First-principles data

When an ordered monolayer of the phosphonic acid C6H7O3P (R-PO(OH)2 → RPO3* + H2, R = phenyl) on bare Cu(100) (5.26 molecules per nm², 2 per cell) is calculated with optB88-vdW on rev-vdW-DF2 geometries (remark: not checked against measurements; noisy by about 0.05 eV), the work function of the uncoated surface is 4.83 eV.
When an ordered monolayer of the phosphonic acid C4H11O3P (R-PO(OH)2 → RPO3* + H2, R = butyl) on clean Mo(110) (4.77 molecules per nm², 1 per cell) is calculated with optB88-vdW on rev-vdW-DF2 geometries (remark: not checked against measurements; noisy by about 0.05 eV), the work function of the uncoated surface is 4.84 eV.